{"compound": "SiI2CH2CHCH2/NiSi(111) with mixed Ni/Si termination", "method": "rev-vdW-DF2", "net charge of the adsorbed species by Bader analysis [e]": -1.09, "change in work function due to adsorption of one adsorbate per 1.16 nm² [eV]": -0.47, "maximum harmonic vibrational wavenumber of the adsorbate [cm⁻¹]": 2982}
{"compound": "gas-phase reaction Mo(NtBu)2Me2 → Mo(NtBu)2Me + Me", "method": "ωB97M(2)//PBE0-D3(BJ)", "bond dissociation enthalpy at 298 K [kJ/mol]": 296.3}
{"compound": "MoS2 multilayer made of 4 monolayers ordered AbA, BaB, AcA, CaC from bottom to top", "system": "stacking listed bottom to top, anions in uppercase", "method": "HSE06 on r2SCAN+rVV10 geometries", "remark": "not checked against measurements", "avg. ESP at layer 2 atoms minus avg. ESP at layer 1 atoms (bottom-up numbering) [mV]": 6.8, "avg. ESP at layer 3 atoms minus avg. ESP at layer 2 atoms (bottom-up numbering) [mV]": -51.1, "avg. ESP at layer 4 atoms minus avg. ESP at layer 3 atoms (bottom-up numbering) [mV]": -7.5}
{"compound": "wurtzite-structure AlN containing 4.17 at.% beryllium and 4.17 at.% germanium relative to total cations", "system": "zero external stress, random alloy modelled by one Al44Be2Ge2N48 SQS, no domain walls", "method": "DFT (r2SCAN)", "remark": "not checked against measurements", "piezoelectric coefficient e33 [C/m²]": 1.40, "piezoelectric coefficient e31 [C/m²]": -0.54, "piezoelectric coefficient e15 [C/m²]": -0.27, "effective thin-film piezoelectric coefficient e31,f [C/m²]": -0.91}